Computed values

With DFT (PBEsol), we obtain for VC (space group Immm) a density of states N(E) averaged over approximately E$_{F}$ ± 0.4 eV of 0.565 states/eV per atom.

With r2SCAN meta-GGA, we obtain for TaNbW$_{12}$ (space group Cmmm) a density of states N(E) averaged over approximately E$_{F}$ ± 0.4 eV of 0.376 states/eV per atom.

Calculations on ScTaN2 (space group P63/mmc) with DFT (PBEsol) yield a density of states N(E) averaged over approximately E$_{F}$ ± 0.4 eV of 0.045 states/eV per atom.

Calculations on a neutral Pt-on-Pd antisite in Ir2PtPdSi4 (space group Pm) (32-atom cell) with MS2 yield a density of states N(E) averaged over approximately E$_{F}$ ± 0.4 eV of 0.159 states/eV per atom.

With DFT-LDA, we obtain for a neutral Nb vacancy in rock-salt NbC (space group Fm-3m) (54-atom cell) a density of states N(E) averaged over approximately E$_{F}$ ± 0.4 eV of 0.338 states/eV per atom.

Calculations on a neutral N vacancy (next to 6 Sc) in YSc2N3 (space group P-3m1) (24-atom cell) with DFT (PBE) yield a density of states N(E) averaged over approximately E$_{F}$ ± 0.4 eV of 0.169 states/eV per atom.

Calculations on Hf substituting for Zr in ZrN (space group P63/mmc) (5.56% Hf) with DFT (PBEsol) yield a density of states N(E) averaged over approximately E$_{F}$ ± 0.4 eV of 0.262 states/eV per atom.

With DFT (PBE), we obtain for the neutral oxygen interstitial in TiMoN$_{2}$ (space group P-6m2) (36-site supercell) a density of states N(E) averaged over approximately E$_{F}$ ± 0.4 eV of 0.345 states/eV per atom.

Calculations on Ge substituting for Al (site 1 of 2) in Li9Al4 (space group P-1) (1 in 8) with DFT (PBEsol) yield a density of states N(E) averaged over approximately E$_{F}$ ± 0.4 eV of 0.243 states/eV per atom.

Calculations on a neutral silicon vacancy defect (next to 4 Co, 3 Ni and 6 Si) in CoNiSi$_{2}$ (space group P2$_{1}$) (32-site supercell) with r2SCAN meta-GGA yield a density of states N(E) averaged over approximately E$_{F}$ ± 0.4 eV of 0.332 states/eV per atom.

Calculations on S substituting for Br in NaTiNBr (space group R3m) (14.3% S) with LAK yield a density of states N(E) averaged over approximately E$_{F}$ ± 0.4 eV of 0.221 states/eV per atom, a near-E$_{F}$ spin polarization of 49.40 %, a total spin magnetic moment of the cell of 3.984 μ_B and a maximum local spin moment of 0.588 μ_B.

With optB86b-vdW, we obtain for rock-salt HfC (space group Fm-3m) a density of states N(E) averaged over approximately E$_{F}$ ± 0.4 eV of 0.144 states/eV per atom.

Calculations on Cu substituting for Co in RuCoPtNi (space group P4mm) (12.5% Cu) with DFT (PBE) yield a density of states N(E) averaged over approximately E$_{F}$ ± 0.4 eV of 1.301 states/eV per atom, a near-E$_{F}$ spin polarization of -10.68 %, a total spin magnetic moment of the cell of 6.809 μ_B and a maximum local spin moment of 1.151 μ_B.

With rSCAN, we obtain for WMo$_{3}$N$_{4}$ (space group P-6m2) a density of states N(E) averaged over approximately E$_{F}$ ± 0.4 eV of 0.387 states/eV per atom.

With DFT (PBEsol), we obtain for a neutral nitrogen vacancy defect (next to 4 Hf and 2 Ti) in HfTiN$_{2}$ (space group P4/mmm) (32-site supercell) a density of states N(E) averaged over approximately E$_{F}$ ± 0.4 eV of 0.417 states/eV per atom.

Calculations on an antimony dopant on a germanium site (next to 4 Si) in SnSi$_{2}$Ge$_{3}$ (space group P3m1) (1 out of 12) with DFT (PBEsol) yield a density of states N(E) averaged over approximately E$_{F}$ ± 0.4 eV of 0.168 states/eV per atom.